Simulation summary

compound; symmetry; method; average DOS within approximately ±0.2 eV of the Fermi level [states/eV per atom]
Au2In3; P63/mmc; mBEEF; 0.342
intermetallic Sc₄Rh₃Cu; P4/mmm, No. 123; r²SCAN+SOC; 0.380